Calculated properties

r2SCAN predicts that MgAg14Ga [Amm2] has a nearest neighbours (Ag–Ga) of 2.87 Å, a nearest neighbours (Ag–Ag) of 2.88 Å and a nearest neighbours (Mg–Ag) of 2.88 Å.
r2SCAN+U gives Na3Ag3MnCl8 [R-3m] a nearest neighbours (Mn–Cl) of 2.57 Å, a nearest neighbours (Ag–Cl) of 2.77 Å and a nearest neighbours (Na–Cl) of 2.79 Å.
r2SCAN+rVV10 gives La2NiSb4 [P-4m2] a nearest neighbours (Ni–Sb) of 2.49 Å, a nearest neighbours (Sb–Sb) of 3.10 Å and a nearest neighbours (La–Ni) of 3.21 Å.
r2SCAN gives Mg4NiBi [Immm] a nearest neighbours (Ni–Ni) of 2.29 Å, a nearest neighbours (Mg–Ni) of 2.50 Å and a nearest neighbours (Mg–Bi) of 3.00 Å.
r2SCAN+U predicts that NaFeW2O8 [P2/c] has a nearest neighbours (W–O) of 1.72 Å, a nearest neighbours (Fe–O) of 1.94 Å and a nearest neighbours (Na–O) of 2.33 Å.
r2SCAN predicts that Tl2Pb2NpO6 [C2/m] has a nearest neighbours (Np–O) of 2.00 Å, a nearest neighbours (Pb–O) of 2.34 Å and a nearest neighbours (Tl–O) of 2.65 Å.
r2SCAN predicts that La5Rh2Ga5 [C2/m] has a nearest neighbours (Rh–Ga) of 2.56 Å, a nearest neighbours (La–Rh) of 2.59 Å, a nearest neighbours (Ga–Ga) of 2.73 Å and a nearest neighbours (La–Ga) of 3.06 Å.
r2SCAN+rVV10 predicts that RaGdCl5 [C2/c] has a nearest neighbours (Gd–Cl) of 2.72 Å and a nearest neighbours (Ra–Cl) of 3.24 Å.
r2SCAN+rVV10 predicts that SbTeAt [C2/m] has a nearest neighbours (Sb–Te) of 2.84 Å and a nearest neighbours (Sb–At) of 3.28 Å.
r2SCAN gives CaAg3Al3 [P21/m] a nearest neighbours (Ag–Al) of 2.59 Å and a nearest neighbours (Ca–Ag) of 3.03 Å.
r2SCAN gives LaIrSb [P-62m] a nearest neighbours (Ir–Sb) of 2.83 Å and a nearest neighbours (La–Ir) of 3.07 Å.
r2SCAN predicts that SrMnAl9 [P63/mmc] has a nearest neighbours (Mn–Al) of 2.49 Å and a nearest neighbours (Sr–Al) of 3.32 Å.